Dy2O3 (dysprosium oxide) (#206), Si incorporated on the Dy sublattice, Wyckoff 24d, CN = 6 (O), d_avg = 2.28 Å | DFT-r2SCAN | N_unpaired (excluding 4f, q = +1): 0.0 | N_unpaired (excluding 4f, q = 0): 1
HfO2 (Pca21), Er on Hf's site | DFT-r2SCAN | N_unpaired (excluding 4f, q = +1): 0.0 | N_unpaired (excluding 4f, q = 0): 1 | N_unpaired (excluding 4f, q = -1): 0.0
ordered In0.125Al0.875N (Cm), Gd substituting for In (GdIn), alloy with an ordered atomic arrangement | DFT-r2SCAN | N_unpaired (excluding 4f, q = +1): 1 | N_unpaired (excluding 4f, q = 0): 0.0
alpha-quartz SiO2 (P3221), Er substituting for Si (ErSi) | DFT-r2SCAN | N_unpaired (excluding 4f, q = +2): 1 | N_unpaired (excluding 4f, q = +1): 0.0 | N_unpaired (excluding 4f, q = 0): 1 | N_unpaired (excluding 4f, q = -1): 0.0
diamond cubic Si, substitutional Er dopant (ErSi) | DFT-r2SCAN | N_unpaired (excluding 4f, q = +1): 0.0 | N_unpaired (excluding 4f, q = 0): 1 | N_unpaired (excluding 4f, q = -1): 0.0
alpha-Al2O3 (R-3c), Er substituting for Al (ErAl) | DFT-r2SCAN | N_unpaired (excluding 4f, q = +1): 1 | N_unpaired (excluding 4f, q = 0): 0.0